First-principles data

r²SCAN predicts that BaCu2SnGe [P4/nmm, no. 129] has an electronic density of states N(E_F) with SO coupling of 0.48 per eV per atom.